Simulation summary

crystal, symmetry, system, theory, result
DyCrO3, Pnma, "(121) surface, on: anion", r2SCAN+U, anion-site hydrogen adsorption energy ΔE_ads -0.76 eV
InTaSe2, P-6m2, -, r²SCAN, mass per unit volume 8.15 g/cm^3; formation energy with respect to competing phases 32 meV per atom; E_coh per atom 4.57 eV atom⁻¹; DOS(EF) 0.49 per eV per atom
ScGaO3, R3c, -, r²SCAN, E_f -2.92 eV atom⁻¹
Cs2Te2, Pbam, -, a fit to the RPA's screening (on r2SCAN's bands), range-separation parameter of the model dielectric function 1.11 Å⁻¹
HgSb2, P-3m1, -, r²SCAN, compression modulus 25 GPa
Sc4CoAs, P4/mcc, -, r²SCAN, E_f -0.55 eV atom⁻¹
ScSb15O24, Pm, -, r2SCAN+rVV10, self-trapped hole (STH) level above Ev 1.64 eV; self-trapping energy of the hole polaron 0.65 eV
NiZr2N2, I4/mmm, -, r²SCAN, E_f -1.56 eV atom⁻¹
Zr3TiN4(01-18) surface, R-3m, -, r²SCAN, E_surf 1.51 J/m2
Nb7RhGa24, P4/mmm, -, r²SCAN, compression modulus 134 GPa
NaSnSbTe3, P3m1, -, r2SCAN+rVV10, elastic shear modulus 21 GPa; modulus of elasticity in tension 52 GPa
LiScSiO4, Pnma, (010) surface, r2SCAN+rVV10, E_surf 1.30 J/m2
Cs2Zr(BO3)2, R-3m, -, r²SCAN, E_f -2.79 eV atom⁻¹
TaPd7, C2/m, -, r²SCAN, elastic shear modulus 72 GPa; modulus of elasticity in tension 194 GPa
Cu7Si, Fm-3m, -, r2SCAN+rVV10, calculated bandgap energy 0.00 eV
MgIn2SnAs4, I-42m, Ti substituting for Mg (TiMg), "r2SCAN+rVV10, against HSE06's band edges", EC − ED 0.04 eV; depth ΔE of the deepest defect level from the closer of Ec and Ev 0.18 eV
KZnAs, P4/nmm, -, HSE06, calculated bandgap energy 0.79 eV
Sc4In2O9, P-3c1, -, r²SCAN, mass per unit volume 5.08 g/cm^3; formation energy with respect to competing phases 45 meV per atom; E_coh per atom 6.24 eV atom⁻¹
LaSb3S6, P21/m, -, r²SCAN, compression modulus 24 GPa
Ti3PtC2(10-11) surface, P63/mmc, -, r²SCAN, E_surf 2.13 J/m2
ScMoO4, Pbcn, -, r2SCANh, maximum local magnetic moment 0.52 Bohr magnetons; μ_0M_s 0.00 T; energetic preference for ferromagnetism over the lowest-lying alternative ordering -2 meV per magnetic atom
Mn3Fe2Ge3, P63/mcm, (10-10) surface, r²SCAN, workfunction 4.97 eV
Ni8P3, R-3c, -, r²SCAN, mass per unit volume 8.09 g/cm^3; formation energy with respect to competing phases 2 meV per atom; E_coh per atom 4.77 eV atom⁻¹; DOS(EF) 0.37 per eV per atom
Hf5Se4(110) surface, I4/m, -, r²SCAN, workfunction 3.43 eV